First-principles data

CuGaO3 in C2/m was studied in r2SCAN+U, where its modulus of elasticity in shear equals 55 GPa and its Young modulus equals 140 GPa.

Within r2SCAN+rVV10, Pt7 Rh2 in C2/m is found to have a bulk modulus of 269 GPa.

N2 Nb3 in Immm (temperature: 100) was studied in Boltzmann equation in the hybrid HSE06, where its HSE06-BTE average phonon linewidth normalized by frequency at 100 K equals 0.09 % and its ratio of coherences' conductivity κC to total lattice thermal conductivity at 100 K (Boltzmann equation, HSE06) equals 0.02 %.

Within HSE06 with spin-orbit coupling, Ag1 Cu1 Ga1 In1 Te4 in I-4 is found to have a theoretical band gap Eg of 0.87 eV.